DFT results

formula; space group; theory; mean distance from Ta to its 14 nearest neighbours [Å]
TaNb2Sb; Ama2; DFT-r2SCAN; 3.065